Calculated properties

r2SCAN+D3(BJ) predicts that lithium substituting for zinc in orthorhombic ZnGeCSe [I2₁2₁2₁, no. 24] (25% Li substitution) has a total spin magnetic moment of the cell of 0.991 μ_B and a largest atomic spin magnetic moment of 0.223 μ_B.

GGA-PBEsol gives the (11-20) surface of CSi3 [P3m1] (8.4 Å film) a conduction band minimum below the vacuum level of 4.58 eV.

PET-OMAD-S (machine-learned potential) gives a neutral aluminum antisite on the scandium site (site 1 of 2) in monoclinic ordered Sc₀.₅Al₀.₅N [C2/m, no. 12] (24-atom supercell, elemental reference states) a formation energy of 1.36 eV.

LDA gives an ultrathin sheet of trigonal ordered In₀.₅Ga₀.₅Se [P3m1, no. 156] (1-layer) an energy of cleavage of 0.16 J m-2.